Calculated properties

Task: estimate the N12 result for S<sub>Cl</sub> in Cl6 K1 Rb2 Rh1 (P-3m1, No. 164) (1 in every 18 substituted) (remark: doubtful: it includes the strain energy of another functional's geometry).
Answer: substitution energy 2.31 eV

Q: What does hybrid DFT (HSE06) give for Ag1 Al7 (R-3m, No. 166) (remark: doubtful: it includes the strain energy of another functional's geometry)?
A: The energy of formation is 0.00 eV per atom.

Q: What does DFT (r2SCAN) give for C1 Mo2 N1 Ru1 V1 (Imm2, No. 44)?
A: The volume is 11.6 Å³ per atom.

Task: estimate the DD-RSH-CAM result for a neutral O vacancy (4-fold site) in RbScS2O8 (P-3) (36-atom cell) (remark: doubtful: the cells may differ in a second way, such as a distortion that only some of them made, so their differences needn't come from the stated change).
Answer: calculated widest gap near the Fermi level 8.861 eV and calculated gap between filled and empty levels 8.861 eV

Task: estimate the DFT (PBEsol) result for a neutral Ta vacancy (next to 12 Pd) in Ta3Pd7Au2 (I4/mmm) (24-atom cell, from the pure elements).
Answer: defect formation energy 3.59 eV

Q: What does hybrid DFT (HSE06) give for neutral V<sub>Al</sub> in Al1 Ga3 Zn3 (R-3, No. 148) (28-atom supercell, referenced to the pure elements) (remark: doubtful: it includes the strain energy of another functional's geometry)?
A: The defect formation energy is 0.29 eV.

Task: estimate the HISS result for the (110) surface of Ti4Nb3 (I4/mmm) (4.6 Å film).
Answer: work function 4.43 eV

Q: What does hybrid DFT (HSE06) give for the (010) surface of Ba2 Se3 (Cmc2<sub>1</sub>, No. 36) (slab thickness = 17.6 Å)?
A: The ionization potential is 4.63 eV.

Q: What does PBEsol+SOC give for the (111) surface of thorium disulphide (Fm-3m, No. 225) (slab thickness = 11.4 Å)?
A: The electron affinity is 3.63 eV.

Task: estimate the DFT (r2SCAN) result for As1 Ba2 Ge2 P3 (C2, No. 5) (remark: doubtful).
Answer: mean electron mass 0.35 electron masses

Q: What does DFT-LDA give for a 2D sheet of Cl2 O2 Os1 (I4/mmm, No. 139) (layer count 3) (remark: doubtful)?
A: The work function is 7.14 eV.

Q: What does DFT (PBEsol) give for the (11-20) surface of Bi2 Ca1 O6 (P-31m, No. 162) (slab thickness = 8.3 Å)?
A: The surface energy is 1.07 J/m².